Calculated properties

- β-Si$_{3}$N$_{4}$, Al$_\text{Si}$-H$_\text{i}$ pair, M$_{tot}$ = 1 μ_B at q = -1, M$_{tot}$ = 0 μ_B at q = -2: HSE06 (remark: one charge is never the lowest (negative U); it has rearranged away from the named sites; the pair isn't bound at some charges; one vibration describes it poorly; from an extrapolated curve; such barriers missed their lab check, and real ones can be far lower) classical activation energy for hole capture at charge -2, from the CC diagram 0.60 eV
- reaction AlH(hfac)* → Al(hfac)* + H* on Al/Cu-terminated η2-CuAl(001) (axes b < c < a), hfac: hexafluoroacetylacetonate: optB88-vdW//rev-vdW-DF2 (remark: this method puts whole depositions too far uphill) ΔE of reaction with adsorbates at infinite separation 0.56 eV
- C diffusion along the coincidence interface of Rh(111) with Ta-terminated WC-type TaN(0001), matched at 16:13 surface cells, rotated by 13.9°, TaN strained by 1.5% and 1.5%: PBEsol (remark: the same calculation in r2SCAN missed its lab check; an idealized interface) barrier to interstitial diffusion of C along [$\bar{1}$01] 2.21 eV, barrier to interstitial diffusion of C along [1$\bar{2}$1] 2.21 eV
- polar o-HfO$_{2}$ co-doped on the cation sublattice with Mg (6.25%) and Ta (12.5%), zero stress, single Hf$_{26}$Ta$_{4}$Mg$_{2}$O$_{64}$ SQS, homogeneous polarization switching via Pbcm, O ions crossing the cation planes: r2SCAN+rVV10 transition-state volume per cation 31.99 Å3, theoretical E$_{gap}$ (at the transition state) 3.56 eV
- homogeneous gas-phase protolytic reaction between WBr5 and N2H4 producing W(NH2NH)Br4 and HBr: ωB97M-V//ωB97X-D3(BJ) (remark: this method missed its lab check on transition metals' reaction enthalpies; strong spin-orbit coupling is left out) enthalpy of reaction at 298 K -56.6 kJ mol⁻¹, reaction free energy ΔG at 100 °C and 1 bar -49.7 kJ mol⁻¹, reaction free energy ΔG at 200 °C and 1 bar -48.1 kJ mol⁻¹, reaction free energy ΔG at 300 °C and 1 bar -46.8 kJ mol⁻¹, reaction free energy ΔG at 400 °C and 1 bar -45.6 kJ mol⁻¹
- NiSi (Pnma), Nb$_\text{Si}$ center, rich limits from the elemental reference phases or the onset of spontaneous vacancy formation, neglecting secondary compound phases: PBEsol on r2SCAN geometries (remark: not checked against measurements) defect formation energy of dissolved Nb, Ni-rich chemical potentials, bulk Nb reference 0.84 eV, defect formation energy of dissolved Nb, Si-rich chemical potentials, bulk Nb reference 2.02 eV
- bare θ-TaN(0001), ending in Ta, surface Ta atom (bonded to H and 3 N, and to O of the adsorbate; level with the adsorbate-free surface's top heavy atom) beside reacted acetic acid (split into C2H3O (on Ta), O (on Ta) and H (on Ta)), coverage 1.12 per nm²: r2SCAN ΔSCF on r2SCAN+rVV10 geometries (remark: its lab check passed, but had no case like this; the surface is metastable, as it has a lower form; its calibration, in a metal, may not carry over; other products may be lower) E$_{B}$(Ta 4f7/2) (E$_{F}$ = 0, calibrated to one experimental line) 23.14 eV
- non-crystalline HfO$_{2}$ carrying 6.7 OH per nm² of surface, Ge atom (in Cl3Ge; bonded to 3 Cl, and to O of the surface) of reacted GeCl4 (split into Cl3Ge (on O) and Cl (on Hf)), surface coverage 0.84 nm⁻²: HSE06 ΔSCF on r2SCAN+rVV10 geometries (remark: not checked against measurements; one small patch, and a learned potential made the glass; a 3p hole stands in for the 3d one; other products may be lower) Ge 3d5/2 chemical shift referenced to the germanium atom bonded to 4 Cl in the free GeCl$_{4}$ molecule -2.06 eV